formula, case, method, remark, result
a regular Si-Si bond with added H near the interface of SiO2 on Si0.75Ge0.25(001) strained to Si, 1.6 Å into the Si0.75Ge0.25 from interface 1, r2SCAN meta-GGA, one site in one model; its depth differs with its charge; the same calculation in HSE06 missed its lab check, defect transition level (+1/-1) above EV of Si0.75Ge0.25 0.35 eV
N on Si's site near the interface of pseudomorphic Si0.75Ge0.25 on Si(001), "2.4 Å into the Si0.75Ge0.25 from interface 1, at a site bonded to 4 Si", r2SCAN meta-GGA, one site in one model; one charge is only metastable; the same calculation in HSE06 missed its lab check, defect transition level (+1/0) above EV of Si0.75Ge0.25 -0.10 eV